Calculated properties

compound	case	method	remark	result
amorphous SiO2 with 4.1 OH per nm²	HfCl4 adsorbed on a full inhibitor layer of butyl(dimethylamino)dimethylsilane (bound by SiMe2(nBu)(NMe2) + H* → SiC6H15* + C2H7N; 2.1 per nm²), less one molecule per cell,, 1.45 nm² cell	transition-state theory on rev-vdW-DF2//r²SCAN+rVV10	not checked against measurements; one patch of a glass that a learned potential made; the slab has a lower form; with estimated vibrations	Arrhenius Ea for molecular desorption at 250 °C 0.77 eV; log10[k_des,mol (s⁻¹)] at 150 °C 8.5; log10[k_des,mol (s⁻¹)] at 250 °C 10.3; log10[k_des,mol (s⁻¹)] at 350 °C 11.5
amorphous Si3N4 with 4.3 NH2 and 4.3 NH per nm²	C6H6 adsorbed, 1.16 nm² cell	transition-state theory on r²SCAN+rVV10	not checked against measurements; one patch of a glass that a learned potential made; the slab has a lower form	Arrhenius Ea for molecular desorption at 250 °C 0.42 eV; log10 of the pre-exponential for desorption of the adsorbed molecule without reaction, in s⁻¹, at 250 °C 15.0; log10[k_des,mol (s⁻¹)] at 150 °C 10.0; log10[k_des,mol (s⁻¹)] at 250 °C 10.9; log10[k_des,mol (s⁻¹)] at 350 °C 11.6; log10[k_des,mol (s⁻¹)] at 450 °C 12.0